DFT results

gaseous NbF4(NEtMe)⁻, doublet, anion of: (ethylmethylamido)tetrafluoroniobium by ωB97X-D3(BJ) → Hirshfeld charge on Nb 0.77 e, lowest Hirshfeld partial charge on any F atom -0.38 e, max. Hirshfeld charge on one F atom -0.34 e, Hirshfeld partial charge on the ethylmethylamino group -0.33 e, Hirshfeld spin population on the Nb atom 0.82, lowest Hirshfeld atomic spin density among the F atoms 0.01